First-principles data

## SnSc8 [I4/mmm, no. 139], 119Sn Mössbauer parameters
DFT-r2SCAN results
Sn isomer shift relative to CaSnO3 or SnO2: 1.60 mm/s
Sn Mössbauer ΔEQ: 0.38 mm/s
Vzz(Sn): -4.61 ×10²¹ V/m²
asymmetry parameter of the electric field gradient at Sn: 0.00

## Ca2PuO5 [C2/c]
DFT-HSE06 results
theoretical energy band gap: 2.97 eV

## NiCo3Y4 [Pmm2, no. 25]
DFT-r2SCAN results
remark: metallic, and in good metals electrons carry most of the heat
B/G ratio: 2.49
P-wave velocity VP: 4.25 km/s
shear-wave speed cs: 2.17 km/s
mean sound speed: 2.43 km/s
Debye characteristic temperature: 264 K
amorphous limit of the lattice thermal conductivity: 0.63 W/m·K

## PdCu2K3Br9 [P-3m1, no. 164]
r2SCAN+U+rVV10 results
ΔHf: -1.04 eV/atom